Calculated properties

Compound; Space group; Case; Theory; Remark; Result; observed
freestanding Hf0.5Zr0.5O2 membrane with (101) faces and 8 cation layers, derived from the polar oIII polymorph (Pca2_1); -; polarized along c, alternating planes of hafnium and zirconium, 1 oxygen per 37 Å² of each face exchanged for 2 fluorine apiece; r2SCAN on r2SCAN+rVV10 geometries; "not checked against measurements; includes the effect of the field from its faces' net charge; it may have no barrier to the lower form; only metastable"; "excess energy normalised to surface area, averaged over both sides, taking the crystal and free HF and H2O at 0 K as zero 0.518 J m⁻²; total energy referenced to the monoclinic (P21/c) bulk crystal and isolated HF and H2O at T = 0 K 203.3 meV per cation; surface reaction energy for HF on the bare film, per O swapped for 2 F with H2O eliminated (negative if downhill) -3.292 eV"; -
δ-Ni2Al3; -; -; r2SCAN; -; "unit cell dimension a 4.0061 Å; c 4.8662 Å"; a = 4.04, c = 4.9 Å (D5_13 type)
CHOH on Cl-precovered Rh(111) (6.0 Cl/nm²); -; A = 1.01 nm²; optB88-vdW//rev-vdW-DF2; the same calculation in rev-vdW-DF2 missed its lab check on clean surfaces; "formation energy relative to CH4(g), H2O(g) and H2(g) 1.23 eV; coverage-induced change in adsorption energy from the clean surface (positive if weaker) 0.03 eV"; -
zircon-type HfSiO4; -; interstitial Ru; DD-RSH-CAM; "a lower state may be missing; less sure for a partly filled d or f shell; the carriers may be the host's own; a charge may not be stable; this method missed its lab check"; "(2−/4−) charge transition level above the VBM 7.96 eV; (2−/4−) charge transition level below the CBM 0.90 eV"; -
gaseous SiH3CH2SiH2Me; -; name: 1,3-disilabutane; ωB97M-V without VV10//ωB97X-D3(BJ); -; "magnitude of the dipole moment 0.67 D; static isotropic electronic polarizability α_iso 12.0 Å³"; -
gas-phase reaction HfPh(NMe2)3 → Hf(NMe2)3 + Ph; -; -; a collision-limit estimate on PBE0-D3(BJ); not checked against measurements; "upper bound on log10(k∞/s⁻¹) at 200 °C -21.4; upper bound on log10(k∞/s⁻¹) at 300 °C -14.3; upper bound on log10(k∞/s⁻¹) at 400 °C -9.3"; -
beta-Si3N4; P63/m; N self-interstitial, spin-polarized, total moment 1 μB at charge state 0 and 0 μB at charge state -1, not the lowest-energy structure but a metastable one at charge state -1; HSE06 + one-dimensional multiphonon theory; "from an extrapolated curve; other routes probably dominate; such values missed their lab check badly, and real capture can be far faster"; "direct multiphonon-emission cross section for valence-band hole capture at 300 K, q = -1 1.3e-19 cm²; direct multiphonon-emission cross section for valence-band hole capture at 150 K, q = -1 1.5e-19 cm²; direct multiphonon-emission cross section for valence-band hole capture at 450 K, q = -1 2.4e-19 cm²; direct multiphonon hole capture coefficient at 300 K for the defect in charge state -1 1.5e-12 cm³/s; Ea of the hole-capture cross-section σp(T) around 300 K (initial charge state q = -1) 0.02 eV"; -
InGaZnO4; P2/m; O self-interstitial adjacent to substitutional Al on the Zn site, Ga and Zn ordered in rows, charge 0, spin 1/2, about C1 symmetry, nucleus: Ga with 5 O at 1.82 to 2.18 Å, 1.82 Å from the atom with the most spin; HSE06; "this charge is never the stable one; the isotropic part lacks core polarization"; "smallest-magnitude principal value of the ⁶⁹Ga hyperfine tensor -64.9 MHz; intermediate-magnitude principal value of the ⁶⁹Ga hyperfine tensor -67.8 MHz; ⁶⁹Ga principal hyperfine coupling constant (largest in magnitude) -69.4 MHz"; -
non-crystalline In2O3; -; "In atom (bonded to 6 O; 3.23 Å from the defect) at interstitial H (charge -1; as a hydroxyl; nearest metals In at 2.4 Å, In at 2.5 Å, In at 2.6 Å, In at 2.8 Å and In at 3.1 Å)"; LAK on r2SCAN geometries; "such values missed their lab check, which had only other elements; a learned potential made the glass; the structure isn't a minimum in HSE06; metals trap two of the electrons, and in HSE06 such forms are almost never as stable as charge +1; includes a lasting rearrangement of the glass"; ¹¹⁵In C_Q -246 MHz; -
isolated neutral Ca–Os diatomic system; -; lowest electronic state found, relative to the separated-atom limit; scalar-relativistic PBE0; "not checked against measurements; lacks spin-orbit coupling, which matters here"; "energy relative to the separated atoms at R = 1.6 Å 5.737 eV; energy relative to the separated atoms at R = 1.8 Å 1.088 eV; energy relative to the separated atoms at R = 2 Å -0.511 eV; energy relative to the separated atoms at R = 2.2 Å -1.288 eV"; -
surface reaction CH3C_ads → CH2C_ads + H_ads on NiSi(111), Ni/Si termination; -; -; optB88-vdW//rev-vdW-DF2; not checked against measurements; reaction energy for separately adsorbed reactants and products -0.26 eV; -
GaSb-I; -; H_i migration, path: the lowest for long-range travel, charge +1; HSE06; not checked against measurements; migration barrier 0.56 eV; -
Ti; P63/mmc; H_i migration, at the highest-energy saddle point for 3D diffusion, H coordinated by 3 Ti; r2SCAN; -; "closest H-Ti contact 1.77 Å; separation of the hydrogen atom from the closest ideal H-neighboring titanium lattice site 1.62 Å; hydrogen hopping distance 1.83 Å"; -
clean copper (111) surface; -; "reaction [C2H5O]* + Hf(NEtMe)4 → NEtMe* + [C2H5O]Hf(NEtMe)3 (Hf(NEtMe)4 = tetrakis(ethylmethylamido)hafnium) at a full inhibitor layer of ethanol (bound by EtOH → C2H5O* + ½ H2; 4.7 per nm²), less one molecule per cell,, supercell area of 1.48 nm²"; r2SCAN+rVV10; not checked against measurements; "apparent barrier (transition state vs. separated reactants) 0.21 eV; activation barrier from the adsorbed state 1.17 eV; reaction energy before product desorption, relative to the separated reactants -0.95 eV; ΔE_rxn (separated reactants → separated products) -0.12 eV"; -
wurtzite Ga0.75Sc0.25N doped with 4.17% B on the cation sites; -; 0 GPa, one Ga34Sc12B2N48 quasirandom supercell, spatially uniform +P to −P switching through P6_3/mmc; r2SCAN+rVV10; "this method missed its lab check; real films switch at far lower fields"; "forward intrinsic coercive field (maximum-slope estimate from the switching path) 22.6 MV/cm; intrinsic coercive field from the maximum slope of the switching path, backward 22.9 MV/cm"; -
hydroxylated monoclinic HfO2 (-111) facet with 2.3 terminal OH and 2.3 μ-OH groups per nm²; -; "surface Hf atom (bonded to 6 O, and to F of the adsorbate; 1.7 Å below the adsorbate-free surface's top heavy atom; Hf-O 1.96 to 2.56 Å, Hf-adsorbate F 2.33 Å) beside reacted NF3 (split into FN (on O) and 2 × F (on Hf)), θ = 0.76 nm⁻²"; PBEsol ΔSCF on r2SCAN+rVV10 geometries; "its lab check passed, but had no case like this; its calibration, in a metal, may not carry over; other products may be lower; less sure for a transition metal in a compound"; Hf 4f7/2 core-electron binding energy (CEBE) from the adsorbate-free substrate's vacuum level on a scale anchored to one measured line 21.48 eV; -
amorphous oxide with a metal composition of In:Ga:Zn = 1:2:1; -; "O atom (neighbours Zn at 1.93 Å (which has 4 O), Ga at 1.96 Å (4 O), In at 2.14 Å (5 O), In at 2.58 Å (6 O); 2.04 Å from the defect) at an O vacancy holding one H (charge -1; as H on metal; the missing O was bonded to 1 In, 2 Ga and 1 Zn; nearest metals Ga at 1.8 Å, In at 2.0 Å, In at 2.2 Å, Zn at 2.5 Å and In at 3.2 Å)"; HSE06 on r2SCAN geometries; "such values missed their lab check; a learned potential made the glass; the structure isn't a minimum in HSE06; metals trap two of the electrons, and in HSE06 such forms are almost never as stable as charge +1"; "¹⁷O quadrupolar coupling constant C_Q 3.74 MHz; electric field gradient asymmetry parameter 0.60"; -
clean C54 TiSi2(001) surface; -; Si atom (bonded to 3 Cl and Si) of intact adsorbed Si2Cl6, θ = 0.64 nm⁻²; PBEsol ΔSCF on r2SCAN+rVV10 geometries; "its lab check passed, but had no case like this; the thin slab distorts; the surface is metastable, as it has a lower form; partly dissociated, with a bond stretched by over 18%; at best metastable, as a reacted form is lower; a bond of the surface opens"; "Si 2p3/2 XPS peak position on a Fermi-referenced binding-energy scale calibrated with one measured line 102.11 eV; Si 2p3/2 binding energy shift relative to the substrate peak 2.96 eV"; -
amorphous oxide with a metal composition of In:Ga:Zn = 2:2:1; -; O atom (bonded to 3 In and 1 Ga at 1.88 to 2.40 Å), defect-free, melt-quenched sample 3; HSE06 on r2SCAN geometries; "such values missed their lab check; a learned potential made the glass"; ¹⁷O quadrupolar coupling constant C_Q 2.78 MHz; -
adsorbate-free Mo(110); -; "surface Mo atom (bonded to H and 10 Mo, and to Si of the adsorbate; level with the adsorbate-free surface's top heavy atom) beside the adsorbed product of the step SiHMe3 → SiMe3* + H*, θ = 0.89 nm⁻²"; r2SCAN ΔSCF on r2SCAN+rVV10 geometries; "its lab check passed, but had no case like this; the product may have lower forms"; "Mo 3d5/2 XPS peak position on a Fermi-referenced binding-energy scale calibrated with one measured line 227.71 eV; Mo 3d5/2 binding energy shift relative to the substrate peak -0.19 eV; initial-state contribution to the substrate-referenced molybdenum 3d5/2 binding-energy shift -0.10 eV; Mo 3d5/2 XPS shift due to final-state effects, measured from the substrate's own peak -0.09 eV"; -
4H-SiC; P63mc; C self-interstitial adjacent to substitutional As on the Si site, 4H polytype, charge 0, spin 1/2, on the hexagonal site of Si, about Cs symmetry, nucleus: As with 4 C at 1.77 to 1.93 Å, part of the defect, 1.77 Å from the atom with the most spin; PBEsol on HSE06 geometries; -; "⁷⁵As nuclear quadrupole coupling constant -101 MHz; spin-up minus spin-down electron count in the atom's Voronoi cell 0.021 electrons"; -
Yb-substituted m-phase ZrO2 (P21/c) with an Yb cation fraction of 18.8% and a compensating O-vacancy fraction of 4.69%; -; fully relaxed, single Zr26Yb6O61 SQS; r2SCAN+rVV10; the monoclinic phase is strongly distorted; "ρ 6.409 g/cc; effective polar phonon frequency ω_eff 324 cm⁻¹"; -
Pd(100) with one Pd atom 3.9 Å below the surface replaced by I; -; -; BEEF-vdW on rescaled rev-vdW-DF2 geometries; the same calculation in rev-vdW-DF2 missed its lab check on pure metals; reaction energy for substituting I for Pd, consuming HI(g) and yielding ½ H2(g) and Pd(s) 0.20 eV; -
gas-phase dissociation ZrF3(NMe2) → ZrF2(NMe2) + F; -; -; B2GP-PLYP-D3(BJ)//ωB97X-D3(BJ); not checked against measurements; 0 K bond dissociation energy 6.65 eV; -